Task: estimate the DFT (r2SCAN) result for rutile GeO$_{2}$ (No. 136) ([001] axis strained uniaxially by +0.8%).
Answer: energy relative to the unstrained cell 0.784 meV/atom and uniaxial stress, positive in tension 3.600 GPa

Q: What does DFT (r2SCAN) give for ScY$_{3}$O$_{6}$ (No. 148) ([11$\bar{2}$0] axis strained uniaxially by -1%)?
A: The energy relative to the unstrained cell is 0.850 meV/atom and the uniaxial stress, positive in tension is -1.930 GPa.

Task: estimate the PET-MAD-S 1.6 (machine-learned potential) result for Cd2HgZnSe3S (Pmm2) (-1.2% biaxial strain in the (001) plane).
Answer: energy relative to the unstrained cell 1.218 meV/atom and mean in-plane stress, positive in tension -0.627 GPa

Q: What does DFT-PBEsol give for RaNa$_{4}$P$_{2}$ (No. 166) ([1$\bar{1}$00] axis strained uniaxially by -1%)?
A: The energy relative to the unstrained cell is 0.479 meV/atom and the uniaxial stress, positive in tension is -0.585 GPa.

Task: estimate the PET-MAD-S 1.6 (machine-learned potential) result for AlSc$_{2}$F$_{9}$ (No. 164) (biaxially strained by -2.4% in the (0001) plane, cell otherwise fixed).
Answer: energy relative to the unstrained cell 12.38 meV/atom and mean in-plane stress, positive in tension -5.925 GPa

Q: What does DFT (r2SCAN) give for Cd2SeTe (R3m) (-2% uniaxial strain along [0001])?
A: The energy relative to the unstrained cell is 2.327 meV/atom and the uniaxial stress, positive in tension is -1.071 GPa.

Q: What does PET-OMat-S+D3(BJ) (machine-learned potential) give for 2H-SnS$_{2}$ (No. 164) (+2.4% [0001]/[11$\bar{2}$0] shear strain)?
A: The energy relative to the unstrained cell is 0.311 meV/atom and the shear stress is 0.155 GPa.

Q: What does vdW-DF3-opt1 give for MgSrSe$_{2}$ (No. 166) (biaxially strained by +1.5% in the (0001) plane)?
A: The energy relative to the unstrained cell is 3.243 meV/atom and the mean in-plane stress, positive in tension is 1.417 GPa.